At the RPBE level, the (11-20) surface of Si2CGe in R3m (10.1 Å film) (remark: doubtful: it includes the strain energy of another functional's geometry) shows a surface energy of 0.09 J/m2. According to PBEsol, SnHf₃O₈(0 0 1) surface in Immm, #71 (film thickness 6.8 Å) has a surface energy of 0.99 J/m2. At the r²SCAN level, MgCdS₂(11-20) surface in P3m1, #156 (film thickness 10.2 Å) shows a surface energy of 0.53 J/m2. At the PET-OMAD-S (machine-learned potential) level, BaAl₄(1 0 0) surface in I4/mmm, #139 (film thickness 11.3 Å) shows a surface energy of 0.78 J/m2. At the MACE-MPA-0 (machine-learned potential) level, ZrSiC₂(11-20) surface in P3m1, #156 (film thickness 6.6 Å) (remark: doubtful: the cells may differ in a second way, such as a distortion that only some of them made, so their differences needn't come from the stated change) shows a surface energy of 1.04 J/m2. At the AM05 level, the (111) surface of Ag in Fm-3m (14.4 Å film) (remark: doubtful: it includes the strain energy of another functional's geometry) shows a surface energy of 0.86 J/m2. Measurements on Ag (Fm-3m) find a mean surface energy of 1.14 J/m². At the PBEsol level, the (110) surface of Heusler TiCo2Sn in Fm-3m (6.4 Å film) shows a surface energy of 1.82 J/m2. At the PBE level, the (11-20) surface of TiSiC2 in P3m1 (9.7 Å film) (remark: doubtful: it includes the strain energy of another functional's geometry) shows a surface energy of 1.84 J/m2. According to LDA, Si₃CGe₂(1 0 0) surface in I-4m2, #119 (film thickness 5.4 Å) (remark: doubtful: it includes the strain energy of another functional's geometry) has a surface energy of 1.32 J/m2. At the PBE level, LaCuOS(1 0 0) surface in P4/nmm, #129 (film thickness 8.0 Å) shows a surface energy of 0.67 J/m2. According to LDA, KSnAs(10-10) surface in P6₃mc, #186 (film thickness 14.2 Å) (remark: doubtful: it includes the strain energy of another functional's geometry) has a surface energy of 0.73 J/m2. According to LDA, MgCd₃HgTe₅(1 0 0) surface in Imm2, #44 (film thickness 7.0 Å) (remark: doubtful: it includes the strain energy of another functional's geometry) has a surface energy of 0.41 J/m2. According to LDA (VWN), TiN(0 0 1) surface (film thickness 6.3 Å) (remark: doubtful: it includes the strain energy of another functional's geometry) has a surface energy of 1.70 J/m2. According to PBEsol, the (101) surface of SrCo2As2 in I4/mmm (3.7 Å film) has a surface energy of 1.13 J/m2. At the LAK level, the (110) surface of TaP in I41md (8.3 Å film) (remark: doubtful: it includes the strain energy of another functional's geometry) shows a surface energy of 2.17 J/m2. According to vdW-DF-cx, CoCu(11-20) surface in P-6m2, #187 (film thickness 7.5 Å) (remark: doubtful: it includes the strain energy of another functional's geometry) has a surface energy of 2.62 J/m2.